DFT results

We ran HSE06 on ErScO3 (Pnma) and found that its V/N is 12.0 A^3/atom.
We ran r²SCAN on Ag2CdSiSe3S (P1) and found that its V/N is 24.7 A^3/atom.
When ScY5N6 (C2/m, monoclinic) is calculated with r²SCAN+rVV10, the V/N is 14.0 A^3/atom.
We ran r²SCAN on Ni5Co2Li (Fmm2, orthorhombic) and found that its V/N is 10.6 A^3/atom.
When Mg4MnTe5 (I-4) is calculated with r²SCAN+rVV10, the V/N is 33.0 A^3/atom.
When ordered Hf0.5Ti0.5O2 (P2/c, monoclinic) is calculated with r²SCAN+U, the V/N is 11.1 A^3/atom.
We ran r²SCAN on Lu3C2Bi (P63/mmc, hexagonal) and found that its V/N is 19.3 A^3/atom.
We ran r²SCAN on Sr2Zn3As2O2 (I4/mmm) and found that its V/N is 17.6 A^3/atom.
When Sn3Sr2O8 (P63mc, hexagonal) is calculated with r²SCAN, the V/N is 15.5 A^3/atom.
When ordered Hg0.4Cd0.4Zn0.2Se (I-4m2, tetragonal) is calculated with r²SCAN+rVV10, the V/N is 27.3 A^3/atom.
We ran r²SCAN on tetragonal strontium hafnium oxide and found that its V/N is 13.7 A^3/atom.
We ran r²SCAN on Ti3SiN2 (P63/mmc, hexagonal) and found that its V/N is 11.3 A^3/atom.